Simulation summary

- tetragonal Nb4O5(100) contact to cubic AgSbF6(110): r2SCAN+rVV10 with HSE06 band edges (remark: this method failed a lab check: a barrier's change between two metals on one substrate) electron barrier -0.03 eV, hole barrier 3.37 eV
- YPd3 on InGaAs2(001): r2SCAN with HSE06 band edges (remark: this method failed its lab check) electron barrier -0.14 eV, hole barrier 0.66 eV
- Nb5Si3/Si(001) metal-semiconductor junction, with segregated S: r2SCAN with HSE06 band edges (remark: this method failed its lab check) electron barrier 0.38 eV, hole barrier 0.74 eV
- amorphous La0.8Mg0.2O1.02N0.25 on top of GaN: r2SCAN with hybrid band edges (remark: a learned potential made the glass; this method failed a lab check: barrier for electrons) electron barrier 0.914 eV